Computed values

Formula & System & Theory & Remark & ε(+1/0) − E$_{VBM}$, a-InGaZn$_{4}$O$_{7}$ [eV] \\
\hline
N_O defect near the interface between amorphous HfO$_{2}$ and the amorphous InGaZn$_{4}$O$_{7}$ beneath it & 1.7 Å from interface 2 in a-HfO$_{2}$, coordinated by 3 Hf & r2SCAN & one site in one model; one charge is only metastable; the same calculation in HSE06 missed its lab check & 1.50 \\